Computed values

According to r²SCAN, Mg5OSe4 [I-4m2] has a CBM effective mass of 0.22 m_0.
According to GGA-PBEsol, Rb2KTeH [P4/mmm] has a CBM effective mass of 0.44 m_0.
At the GLLB-SC level, SrCa2NAs [P4/mmm] shows a CBM effective mass of 0.24 m_0.
At the GGA-PBEsol level, ordered Li0.5Na0.5GaS2 [I-4] shows a CBM effective mass of 0.31 m_0.
According to r²SCAN, NaSr2LiCl6 [R3] has a CBM effective mass of 0.43 m_0.
According to r2SCAN+D3(BJ), Sr2SiO4 (distrontium silicate) [I4/mmm] has a CBM effective mass of 0.54 m_0.
According to HSE, the beryllium mercury sulfide BeHgS2 [Pmn21] has a CBM effective mass of 0.25 m_0.
At the GGA-PBEsol level, ordered Mg0.6Zn0.4Se0.2Te0.8 [R3m] shows a CBM effective mass of 0.14 m_0.
At the r²SCAN level, MgLu2SiO6 [R-3] shows a CBM effective mass of 0.43 m_0.
According to r²SCAN, the sodium silver selenide NaAgSe [Cmme] (remark: doubtful: it relaxed to a cell whose proportions differ from the given one's by over 8%) has a CBM effective mass of 0.51 m_0.
At the r2SCAN+D3(BJ)-ATM level, Rb3Sc3Te4Se2 [C2/m] (remark: doubtful) shows a CBM effective mass of 0.68 m_0.
According to GGA-PBEsol, the potassium magnesium gallium oxide KMg2GaO4 [I-42m] has a CBM effective mass of 0.33 m_0.
At the r2SCAN+D3(BJ) level, Ba3SrI4Br4 [Pm] shows a CBM effective mass of 0.53 m_0.
According to HSE06+D3(BJ), Ga2Te5 (digallium pentatelluride) [C2/m] has a CBM effective mass of 0.33 m_0.
At the PBEsol+D3(BJ) level, ordered Cd0.25Hg0.25Zn0.5S [Cm] shows a CBM effective mass of 0.11 m_0.
According to r²SCAN, ordered Cd0.75Zn0.25S0.75Se0.25 [Pm] has a CBM effective mass of 0.15 m_0.
At the DFT-LDA level, Ca6SSe5 [C2/m] (remark: doubtful) shows a CBM effective mass of 0.34 m_0.
At the HSE12s level, Zn7S2Se3Te2 [R3m] shows a CBM effective mass of 0.16 m_0.
At the GGA-PBEsol level, Mg2Zn2CdO5 [Cm] shows a CBM effective mass of 0.21 m_0.
According to r2SCAN+D3(BJ), the tin platinum sulfide SnPtS4 [P-3m1] has a CBM effective mass of 0.45 m_0.
At the PBEsol+D3(BJ) level, AuSbO4 [C2/c] (remark: doubtful) shows a CBM effective mass of 2.87 m_0.
At the GGA-PBEsol level, CsBeBr3 [C2/m] shows a CBM effective mass of 0.33 m_0.
At the r²SCAN level, Mg6S3OSe2 [P1] shows a CBM effective mass of 0.27 m_0.
According to MS0, AgHg2AlSe3S [Cm] has a CBM effective mass of 0.07 m_0.
At the GGA-PBEsol level, Ca2AuO2Cl [R-3m] shows a CBM effective mass of 0.54 m_0.
According to r2SCAN+D4, Ca2CdSbBi [Cmc21] has a CBM effective mass of 0.30 m_0.
According to rev-vdW-DF2, BaCu2SiSe2Te2 [C2] has a CBM effective mass of 0.52 m_0.
At the PBEsol+D3(BJ) level, ordered CdSe0.2Te0.8 [Imm2] shows a CBM effective mass of 0.06 m_0.
According to HSE, ordered AlAs0.25Sb0.75 [I-42m] has a CBM effective mass of 0.24 m_0.
According to r²SCAN, ordered Sc0.8In0.2N [Immm] has a CBM effective mass of 0.34 m_0.
At the SCAN level, PtTeO4 [I-4] shows a CBM effective mass of 0.63 m_0.
At the optB88-vdW level, ordered AlI0.5Cl0.5Br2 [P1] shows a CBM effective mass of 0.87 m_0.